DFT results

the aqueous equilibrium [Mn(H2O)6]²⁺ + NH2OH ⇌ [Mn(NH2OH)(H2O)5]²⁺ + H2O, ligand, in any protonation state: hydroxylamine
functional: ωB97M-V/SMD//B3LYP-D4 with no outer waters
remark: this method missed its lab check; the method's mean absolute error on like measurements is 8.1 log units
log10 of the binding constant at 25 °C: 0.2
standard Gibbs energy of reaction at 25 °C: -1.2 kJ/mol

[Cr(NH$_3$)(H$_2$O)$_5$]³⁺ + NH$_3$ ⇌ [Cr(NH$_3$)$_2$(H$_2$O)$_4$]³⁺ + H$_2$O in water
functional: ωB97M-V/C-PCM//B3LYP-D4 with no outer waters
remark: the same calculation in ωB97M-V/SMD missed its lab check
log10 of the binding constant at 25 °C: 7.9

conversion of [Ru(H$_2$O)$_6$]²⁺ to [Ru(C$_2$H$_8$N$_2$)(H$_2$O)$_4$]²⁺ in water with uptake of one C$_2$H$_8$N$_2$ and loss of 2 H$_2$O, ligand, in any protonation state: ethylenediamine
functional: ωB97M-V/SMD//B3LYP-D4 with 12 explicit outer waters plus a DLPNO-CCSD(T) correction found without them
remark: the same calculation in ωB97M-V/SMD missed its lab check; the method's mean absolute error on like measurements is 2.3 log units; a structure keeps a stray imaginary mode
log10 of the binding constant at 25 °C: 20.7

[In(C$_3$H$_4$N$_2$)(H$_2$O)$_5$]³⁺ + C$_3$H$_4$N$_2$ ⇌ [In(C$_3$H$_4$N$_2$)$_2$(H$_2$O)$_4$]³⁺ + H$_2$O in water, ligand, in any protonation state: imidazole
functional: ωB97M-V/C-PCM//B3LYP-D4 with no outer waters
remark: the same calculation in ωB97M-V/SMD missed its lab check
log10 of the binding constant at 25 °C: 6.5

aqueous equilibrium [Cu(SO4)(H2O)2]⁻ + SO4²⁻ ⇌ [Cu(SO4)2]³⁻ + 2 H2O, ligand, in any protonation state: sulfate
functional: r2SCAN-D4/SMD//B3LYP-D4 with 12 explicit outer waters
remark: the same calculation in ωB97M-V/SMD missed its lab check; the method's mean absolute error on like measurements is 1.9 log units
log10 of the binding constant at 25 °C: -3.3

binding of C$_4$H$_4$O$_4$²⁻ to [Co(H$_2$O)$_6$]²⁺ yielding [Co(C$_4$H$_4$O$_4$)(H$_2$O)$_5$] + H$_2$O in aqueous solution, ligand, in any protonation state: succinate
functional: ωB97M-V/C-PCM//B3LYP-D4 with no outer waters
remark: the same calculation in ωB97M-V/SMD missed its lab check
log10 of the binding constant at 25 °C: 21.4

solution-phase equilibrium C$_4$H$_4$O$_5$²⁻ + [Co(H$_2$O)$_6$]²⁺ ⇌ [Co(C$_4$H$_4$O$_5$)(H$_2$O)$_3$]⁰ + 3 H$_2$O (solvent: water), ligand, in any protonation state: L-malate
functional: r2SCAN-D4/SMD//B3LYP-D4 with 12 explicit outer waters
remark: the same calculation in ωB97M-V/SMD missed its lab check; the method's mean absolute error on like measurements is 1.9 log units
log10 of the binding constant at 25 °C: 8.6

the aqueous equilibrium [Zn(H2O)6]²⁺ + C2H3N ⇌ [Zn(C2H3N)(H2O)5]²⁺ + H2O, ligand, in any protonation state: acetonitrile
functional: ωB97M-V/C-PCM//B3LYP-D4 with no outer waters
remark: the same calculation in ωB97M-V/SMD missed its lab check
log10 of the binding constant at 25 °C: -1.2

binding of the NO$_2$⁻ anion to [Cu(H$_2$O)$_6$]²⁺ yielding [Cu(NO$_2$)(H$_2$O)$_5$]⁺ + H$_2$O in water, ligand, in any protonation state: nitrite
functional: ωB97M-V/C-PCM//B3LYP-D4 with no outer waters
remark: the same calculation in ωB97M-V/SMD missed its lab check
log10 of the binding constant at 25 °C: 9.3

the aqueous equilibrium [Y(H2O)8]³⁺ + HPO4²⁻ ⇌ [Y(HPO4)(H2O)8]⁺, ligand, in any protonation state: phosphate
functional: ωB97M-V/SMD//B3LYP-D4 with no outer waters
remark: this method missed its lab check; the method's mean absolute error on like measurements is 8.1 log units
log10 of the binding constant at 25 °C: 12.7
standard Gibbs energy of reaction at 25 °C: -72.5 kJ/mol

the aqueous equilibrium [Ti(H2O)7]⁴⁺ + Cl⁻ ⇌ [TiCl(H2O)5]³⁺ + 2 H2O
functional: ωB97M-V/SMD//B3LYP-D4 with 12 explicit outer waters
remark: this method missed its lab check; the method's mean absolute error on like measurements is 1.8 log units
log10 of the binding constant at 25 °C: 5.9
standard Gibbs energy of reaction at 25 °C: -33.5 kJ/mol

the aqueous equilibrium [Pb(NH3)5]²⁺ + NH3 ⇌ [Pb(NH3)6]²⁺
functional: DLPNO-CCSD(T)/CBS//B3LYP-D4 plus ωB97M-V/SMD solvation with no outer waters
remark: the same calculation in ωB97M-V/SMD missed its lab check; the method's mean absolute error on like measurements is 9.5 log units
log10 of the binding constant at 25 °C: -3.0